First-principles data

| formula | case | theory | remark | result |
|---|---|---|---|---|
| m-phase HfO2 (P21/c) containing barium at 6.25% and tungsten at 6.25% of all cations | fully relaxed, single Hf28Ba2W2O64 SQS | HSE06 on r2SCAN+rVV10 geometries | not checked against measurements | calculated band gap (counting any defect levels) 3.91 eV |
| Ti-doped polar orthorhombic ZrO2 (Pca2₁) with Ti on 12.5% of cation sites | film orientation (001), +2% biaxial strain, single quasi-random Zr28Ti4O64 supercell, lowest unconstrained path located for switching 32 formula units | HSE06 on r2SCAN+rVV10 geometries | - | calculated band gap (at the transition state) 4.74 eV |